Computed values

Within HSE, a sheet of BiSbSTe2 [R3m] (1 layer) is found to have a calculated bandgap of 1.7 eV.
Within GGA-PBEsol, substitutional Cl on the C site (next to 6 Ti) in Ti7WC4 [R3m] (on 1 of 8 sublattice sites) is found to have a cell parameter a of 6.039 Å, a length of lattice vector c of 14.83 Å, a mean dopant–neighbour distance over the 6 closest atoms of 2.274 Å and a change in average atomic volume of 2.189 %.
CoCu3(11-20) surface [R-3m] (3.7 Å thick layer) was studied in GGA-PBEsol, where its specific surface energy equals 2.1 J/m2.
Within GGA-PBE, CsPbBrCl2 [P4/mmm] (remark: doubtful: it includes the strain energy of another functional's geometry) is found to have a ΔHf of -1.5 eV per atom.
Within HSE06@PBE, ordered Hf0.5Zr0.5O2(010) surface [Pmmn] (5.4 Å thick layer) is found to have a calculated bandgap of 4.4 eV.
ordered Al0.5Ga0.5N(100) surface [P-4m2] (11.0 Å thick layer) was studied in PBE+D3(BJ), where its VBM depth below vacuum equals 5.6 eV.
The (11-20) face of LaYO3 (lanthanum yttriate) [P3m1] (7.6 Å thick layer) was studied in vdW-DF-cx, where its VBM depth below vacuum equals 4.3 eV.
Within HSE06@PBE, LiBaBi [P-62m] is found to have a calculated minimum direct band gap of 1.039 eV.
Within PBE+D3(BJ), a 2D slab of Hf3ZrS5Se3 [Pm] (2L) is found to have an orientationally averaged effective hole mass (harmonic average) of 0.203 m_e.
Within GGA-PBE, InGaAl2P2N2 [Pm] is found to have a bulk modulus of 105 GPa.
Within MACE-MPA-0 (machine-learned potential), InGa3AlBP6 [P1] is found to have an average volume per atom of 20 Å³/atom.
Within GGA-PBE, the (001) surface of CdAl5 [P2/m] (14.4 Å film) is found to have an average nearest-neighbor distance of 2.868 Å, an extent of the slab's atomic coordinates along the surface normal of 12.23 Å and a minimum distance between any two atoms of 2.795 Å.
A neutral Ga monovacancy (site 1 of 3) in Ga7Te10 [R32] (Te-rich environment, 34 atoms per supercell) was studied in GGA-PBE, where its E_f equals 1.1 eV.
BaSrPb2O6 [Imm2] was studied in r²SCAN, where its average volume per atom equals 15 Å³/atom.
The (010) surface of Nb3CN2 [Amm2] (9.1 Å film) was studied in PET-MAD-S 1.6 (machine-learned potential), where its specific surface energy equals 3.0 J/m2.
NbW3Se3S5 [Pm] was studied in r²SCAN, where its electronic density of states near the Fermi level (within about 0.4 eV) equals 0.357 states/eV per atom.